IrAl(110)/SiO₂(0001) coincidence interface (α-quartz, O-terminated), S on Al site, most stable site, one solute atom per 1.27 nm², matched at 10:6 surface cells, rotated by 0°, SiO2 strained by 1.4% and -0.6% by r2SCAN (remark: an idealized interface, with no sites tried inside the SiO2; the partner has distorted; the host has moments that may be an artifact) => shortest S-Ir distance from the solute 2.21 Å, shortest S-O distance from the solute 2.89 Å, Bader charge of the S solute -0.20 e, Voronoi volume of the S solute 17.8 Å³